{"compound": "Ag5Tl3", "space_group": "C2/m", "method": "PET-OMat-S (machine-learned potential)", "remark": "doubtful: it relaxed to a cell whose proportions differ from the given one's by over 8%", "formation energy [eV/atom]": 0.11}
{"compound": "Nb3WPt4Si4", "space_group": "Pm", "method": "PBEsol", "formation energy [eV/atom]": -0.72}